Gd2NiAl4Si2 (I4/mmm) | PBEsol+SOC | net moment: 1.55 μB/atom
Cd2Zn2SeTe3 (Pmm2) | PBEsol | mean electron mass: 0.07 m_e